{"compound": "PtNi3Ge2Si2", "space_group": "Pm, monoclinic", "system": "uniaxial strain ε = +1% along [001]", "method": "PBE", "DOS near E_F (about ±0.2 eV) [states/eV per atom]": 0.311}
{"compound": "ordered Ta0.5Nb0.5Co3", "space_group": "P-6m2, hexagonal", "system": "[11-20] axis strained by +1.5%, remaining dimensions unchanged", "method": "rSCAN", "DOS near E_F (about ±0.2 eV) [states/eV per atom]": 0.886}
{"compound": "ordered Zr0.5Ti0.5Si", "space_group": "Pmmm, orthorhombic", "system": "under an applied pressure of 6 GPa", "method": "PBEsol", "remark": "doubtful: the k-mesh, or the interpolation on it, may be too coarse", "DOS near E_F (about ±0.2 eV) [states/eV per atom]": 0.495, "⟨v_F⟩ [10⁵ m/s]": 4.995}
{"compound": "WO2", "space_group": "P42/mnm", "system": "on the lattice of HfO2", "method": "revPBE", "DOS near E_F (about ±0.2 eV) [states/eV per atom]": 0.892}
{"compound": "TiTaRu2", "space_group": "Fm-3m", "method": "revPBE", "remark": "doubtful", "DOS near E_F (about ±0.2 eV) [states/eV per atom]": 0.869}
{"compound": "BaSrNb2O6", "space_group": "Fm-3m, cubic", "system": "-0.75% (001) biaxial strain", "method": "PBE", "DOS near E_F (about ±0.2 eV) [states/eV per atom]": 0.246, "energy difference ΔE with respect to the unstrained lattice [meV atom⁻¹]": 1.990, "average in-plane normal stress (+ tensile, − compressive) [GPa]": -2.942}
{"compound": "B2 FeCo", "space_group": "Pm-3m, cubic", "method": "SCAN", "DOS near E_F (about ±0.2 eV) [states/eV per atom]": 0.377, "⟨v_F⟩ [10⁵ m/s]": 6.300, "spin polarization near the Fermi level [%]": -28.74, "largest on-site spin moment [Bohr magnetons]": 2.982, "experiment": "ordered moment = 2.9 μB (for Fe)"}
{"compound": "TiAlO3", "space_group": "R3c, rhombohedral", "method": "PBEsol", "DOS near E_F (about ±0.2 eV) [states/eV per atom]": 0.498, "spin polarization near the Fermi level [%]": 99.54, "largest on-site spin moment [Bohr magnetons]": 0.679}
{"compound": "Fe2PtNi5", "space_group": "P4/mmm", "system": "+1% uniaxial strain along [001], other dimensions held", "method": "PBEsol", "DOS near E_F (about ±0.2 eV) [states/eV per atom]": 0.808, "spin polarization near the Fermi level [%]": -60.00, "largest on-site spin moment [Bohr magnetons]": 2.928, "energy difference ΔE with respect to the unstrained lattice [meV atom⁻¹]": 0.983, "uniaxial normal stress (compression negative) [GPa]": 3.070}
{"compound": "Nb2V2CN3", "space_group": "Imm2, orthorhombic", "system": "uniaxial strain ε = +3% along [001]", "method": "PBEsol", "DOS near E_F (about ±0.2 eV) [states/eV per atom]": 0.497, "energy difference ΔE with respect to the unstrained lattice [meV atom⁻¹]": 11.94, "uniaxial normal stress (compression negative) [GPa]": 13.33}
{"compound": "HfTa2C3", "space_group": "I4/mmm, tetragonal", "system": "uniaxial strain ε = -0.8% along [100]", "method": "WC", "DOS near E_F (about ±0.2 eV) [states/eV per atom]": 0.283}
{"compound": "Ru4GeC3", "space_group": "R3m", "method": "vdW-DF-C09", "DOS near E_F (about ±0.2 eV) [states/eV per atom]": 0.628}
{"compound": "Hf2Au", "space_group": "I4/mmm", "system": "on the lattice of Hf2Cu", "method": "r²SCAN", "DOS near E_F (about ±0.2 eV) [states/eV per atom]": 0.318, "⟨v_F⟩ [10⁵ m/s]": 5.468}
{"compound": "cubic CaNbO3", "system": "same cell size and shape as SrNbO3", "method": "PBEsol", "DOS near E_F (about ±0.2 eV) [states/eV per atom]": 0.249}
{"compound": "Fe3PdNi2", "space_group": "C2/m, monoclinic", "system": "-2% (001) biaxial strain", "method": "WC", "DOS near E_F (about ±0.2 eV) [states/eV per atom]": 0.792, "spin polarization near the Fermi level [%]": -58.48, "largest on-site spin moment [Bohr magnetons]": 2.747}
{"compound": "PdSi", "space_group": "Pm-3m, cubic", "system": "under an applied pressure of 1.5 GPa", "method": "PBEsol", "DOS near E_F (about ±0.2 eV) [states/eV per atom]": 0.331, "⟨v_F⟩ [10⁵ m/s]": 9.430, "enthalpy relative to the Pnma phase [meV atom⁻¹]": 256.3}
{"compound": "Ge3C", "space_group": "Pmn21", "method": "r2SCAN+rVV10", "DOS near E_F (about ±0.2 eV) [states/eV per atom]": 0.059}
{"compound": "Pt3S2Se4", "space_group": "Cm, monoclinic", "system": "[001] axis strained by +2%, remaining dimensions unchanged", "method": "PBE", "remark": "doubtful", "DOS near E_F (about ±0.2 eV) [states/eV per atom]": 0.172}
{"compound": "CsCl-type RuTa", "method": "LDA", "DOS near E_F (about ±0.2 eV) [states/eV per atom]": 1.452, "⟨v_F⟩ [10⁵ m/s]": 3.605}
{"compound": "ReMoO6", "space_group": "Pmm2", "system": "-4.5% uniaxial strain along [010], other dimensions held", "method": "PBEsol", "DOS near E_F (about ±0.2 eV) [states/eV per atom]": 0.153, "uniaxial normal stress (compression negative) [GPa]": -23.91}
{"compound": "romarchite (SnO)", "system": "-0.75% (001) biaxial strain", "method": "LDA", "DOS near E_F (about ±0.2 eV) [states/eV per atom]": 0.039, "energy difference ΔE with respect to the unstrained lattice [meV atom⁻¹]": 1.078, "average in-plane normal stress (+ tensile, − compressive) [GPa]": -1.361}
{"compound": "TiTaCSi", "space_group": "R3m, rhombohedral", "method": "PBEsol", "DOS near E_F (about ±0.2 eV) [states/eV per atom]": 0.566, "⟨v_F⟩ [10⁵ m/s]": 4.534}
{"compound": "NiAl2", "space_group": "I4/mmm, tetragonal", "system": "+1% (001) biaxial strain", "method": "WC", "DOS near E_F (about ±0.2 eV) [states/eV per atom]": 0.253, "⟨v_F⟩ [10⁵ m/s]": 8.301}
{"compound": "Au", "space_group": "Im-3m, cubic", "method": "PBE", "DOS near E_F (about ±0.2 eV) [states/eV per atom]": 0.292, "⟨v_F⟩ [10⁵ m/s]": 13.73, "second-order elastic constant C11 [GPa]": 130.0, "second-order elastic constant C12 [GPa]": 139.4, "second-order elastic constant C44 [GPa]": 53.81}
{"compound": "Cd5Ga3", "space_group": "Pmmm, orthorhombic", "method": "PW91", "remark": "doubtful", "DOS near E_F (about ±0.2 eV) [states/eV per atom]": 0.344}
{"compound": "hcp Cu", "method": "PBEsol", "DOS near E_F (about ±0.2 eV) [states/eV per atom]": 0.324, "⟨v_F⟩ [10⁵ m/s]": 9.686}
{"compound": "SbAlP2", "space_group": "P-4m2, tetragonal", "method": "PBEsol+SOC", "DOS near E_F (about ±0.2 eV) [states/eV per atom]": 0.382, "⟨v_F⟩ [10⁵ m/s]": 5.139}
{"compound": "HfMoN2", "space_group": "Pnnm, orthorhombic", "method": "PBE", "DOS near E_F (about ±0.2 eV) [states/eV per atom]": 0.429}
{"compound": "WMo2", "space_group": "Fmmm", "method": "PBE", "DOS near E_F (about ±0.2 eV) [states/eV per atom]": 0.579, "⟨v_F⟩ [10⁵ m/s]": 7.118}
{"compound": "ZrTi3Si3Ge", "space_group": "Pm", "system": "+1.6% biaxial strain in the (001) plane", "method": "LDA", "DOS near E_F (about ±0.2 eV) [states/eV per atom]": 0.304}
{"compound": "ZrTa3AlC5", "space_group": "R3m, rhombohedral", "system": "uniaxial strain ε = -2.25% along [0001]", "method": "LDA", "DOS near E_F (about ±0.2 eV) [states/eV per atom]": 0.229, "energy difference ΔE with respect to the unstrained lattice [meV atom⁻¹]": 8.116, "uniaxial normal stress (compression negative) [GPa]": -10.54}
{"compound": "Co4HfNbSi4", "space_group": "Cmmm, orthorhombic", "system": "+2.4% biaxial strain parallel to (010), zero out-of-plane strain", "method": "LDA", "DOS near E_F (about ±0.2 eV) [states/eV per atom]": 0.574, "energy difference ΔE with respect to the unstrained lattice [meV atom⁻¹]": 21.86, "average in-plane normal stress (+ tensile, − compressive) [GPa]": 10.79}